1. a shorted capacitor of polar (Pca21) Hf0.5Zr0.5O2 (001) between Mo(110) electrodes, 8 cation planes thick, ordered alloy, bcc Mo strained to fit the film, abrupt single-domain model, polarization counted from cubic fluorite, with 1 O added for each outermost cation at its top interface, polarized away from the top interface: LDA on r2SCAN+rVV10 geometries (remark: not checked against measurements) out-of-plane electric field E_film (negative if opposed to the polarization P) -2.7 MV/cm
2. ferroelectric Pca2_1 Hf0.5Zr0.5O2(001) film sandwiched between W(110) electrodes under short-circuit conditions, 8 cation planes thick, ordered alloy, bcc W strained to fit the film, abrupt single-domain model, polarization counted from cubic fluorite, with 1/2 O removed and 1/2 F added for each outermost cation at its top interface, polarized toward the top interface: PBEsol on r2SCAN+rVV10 geometries (remark: not checked against measurements) out-of-plane electric field E_film (negative if opposed to the polarization P) 0.5 MV/cm